First-principles data

Q: What does the study of adsorption in the RPA (on RPBE's orbitals and structures) give for the (0001) surface of Ir2Pt (space group P-3m1) (sites: 2)?
A: The ΔE_RPA(top − best non-top site) for CO is -0.24 eV.

Q: What does the study of adsorption in the RPA (on RPBE's orbitals and structures) give for the (110) face of AlPd₂Li (space group No. 225) (sites: 2)?
A: The ΔE_RPA(top − best non-top site) for CO is 0.05 eV.

Q: What does the study of adsorption in the RPA (on RPBE's orbitals and structures) give for the (101) face of Pt₃RuNb₄ (space group No. 139) (sites: 2)?
A: The ΔE_RPA(top − best non-top site) for CO is 0.08 eV.

Q: What does the study of adsorption in the RPA (on RPBE's orbitals and structures) give for the (211) face of Pd₂Ca₂Sb (space group No. 71) (sites: 2)?
A: The ΔE_RPA(top − best non-top site) for CO is -0.08 eV.

Task: estimate the the study of adsorption in the RPA (on RPBE's orbitals and structures) result for the (0001) face of niobium hemicarbide (space group No. 164) (sites: 2).
Answer: ΔE_RPA(top − best non-top site) for CO 0.76 eV

Task: estimate the the study of adsorption in the RPA (on RPBE's orbitals and structures) result for the (101) surface of Ni2B (space group I4/mcm).
Answer: ΔE_RPA(top − best non-top site) for CO -0.26 eV

Task: estimate the the study of adsorption in the RPA (on RPBE's orbitals and structures) result for the (001) face of Al₃IrOs (space group No. 107) (sites: 2).
Answer: ΔE_RPA(top − best non-top site) for CO 1.02 eV

Q: What does the study of adsorption in the RPA (on RPBE's orbitals and structures) give for the (110) face of B2 RhSc (sites: 2)?
A: The ΔE_RPA(top − best non-top site) for CO is -0.21 eV.

Q: What does the study of adsorption in the RPA (on RPBE's orbitals and structures) give for the (111) surface of Ru2GaGe (space group P4/mmm) (sites: 2)?
A: The ΔE_RPA(top − best non-top site) for CO is -0.57 eV.

Q: What does the study of adsorption in the RPA (on RPBE's orbitals and structures) give for the (111̄) face of Ga₄NbZr (space group No. 12) (sites: 2)?
A: The ΔE_RPA(top − best non-top site) for CO is 0.02 eV.

Q: What does the study of adsorption in the RPA (on RPBE's orbitals and structures) give for the (0001) surface of Nb2Au2C (space group P-3m1) (sites: 2)?
A: The ΔE_RPA(top − best non-top site) for CO is -0.39 eV.

Q: What does the study of adsorption in the RPA (on RPBE's orbitals and structures) give for the (311) face of ZnPtIr₂Ti₂ (space group No. 65)?
A: The ΔE_RPA(top − best non-top site) for CO is -0.23 eV.

Task: estimate the the study of adsorption in the RPA (on RPBE's orbitals and structures) result for the (001) face of ZnIr₂Zr (space group No. 63).
Answer: ΔE_RPA(top − best non-top site) for CO -0.18 eV

Task: estimate the the study of adsorption in the RPA (on RPBE's orbitals and structures) result for the (100) face of PdSbP (space group No. 198) (sites: 2).
Answer: ΔE_RPA(top − best non-top site) for CO 0.27 eV

Task: estimate the the study of adsorption in the RPA (on RPBE's orbitals and structures) result for the (010) face of HgRh₂Mg₂ (space group No. 63) (sites: 2).
Answer: ΔE_RPA(top − best non-top site) for CO 0.49 eV

Q: What does the study of adsorption in the RPA (on RPBE's orbitals and structures) give for the (10-10) surface of Nb3W2Si3C (space group P63/mcm) (sites: 2)?
A: The ΔE_RPA(top − best non-top site) for CO is -0.37 eV.

Task: estimate the the study of adsorption in the RPA (on RPBE's orbitals and structures) result for the (11-20) surface of Ni2ZnSn2 (space group P-3m1) (sites: 2).
Answer: ΔE_RPA(top − best non-top site) for CO -0.63 eV

Q: What does the study of adsorption in the RPA (on RPBE's orbitals and structures) give for the (112̄0) face of Bi₂PtPd (space group No. 164) (sites: 2)?
A: The ΔE_RPA(top − best non-top site) for CO is -0.17 eV.

Task: estimate the the study of adsorption in the RPA (on RPBE's orbitals and structures) result for the (0001) surface of Pt3Cu5 (space group P63/mmc) (sites: 2).
Answer: ΔE_RPA(top − best non-top site) for CO 0.27 eV

Q: What does the study of adsorption in the RPA (on RPBE's orbitals and structures) give for the (102) face of Al₂PdNi (space group No. 123) (sites: 2)?
A: The ΔE_RPA(top − best non-top site) for CO is -0.39 eV.

Task: estimate the the study of adsorption in the RPA (on RPBE's orbitals and structures) result for the (101̄0) face of Nb₅Ge₃C (space group No. 193) (sites: 2).
Answer: ΔE_RPA(top − best non-top site) for CO 0.57 eV

Q: What does the study of adsorption in the RPA (on RPBE's orbitals and structures) give for the (001) surface of Rh6InAl4Sn (space group Pmmm) (sites: 2)?
A: The ΔE_RPA(top − best non-top site) for CO is 0.04 eV.

Task: estimate the the study of adsorption in the RPA (on RPBE's orbitals and structures) result for the (100) face of Au₄Pd₄NiTa (space group No. 12).
Answer: ΔE_RPA(top − best non-top site) for CO -0.39 eV

Task: estimate the the study of adsorption in the RPA (on RPBE's orbitals and structures) result for the (0001) face of Mo₂ZrC₂ (space group No. 166) (sites: 2).
Answer: ΔE_RPA(top − best non-top site) for CO -0.01 eV

Q: What does the study of adsorption in the RPA (on RPBE's orbitals and structures) give for the (111) face of L12 Pt₃Ti (space group No. 221) (sites: 2)?
A: The ΔE_RPA(top − best non-top site) for CO is -0.03 eV.

Task: estimate the the study of adsorption in the RPA (on RPBE's orbitals and structures) result for the (111) surface of VPt3 (space group Pm-3m) (sites: 2).
Answer: ΔE_RPA(top − best non-top site) for CO -0.05 eV

Task: estimate the the study of adsorption in the RPA (on RPBE's orbitals and structures) result for the (0001) face of SnPt₂Ge₂ (space group No. 194) (sites: 2).
Answer: ΔE_RPA(top − best non-top site) for CO 0.06 eV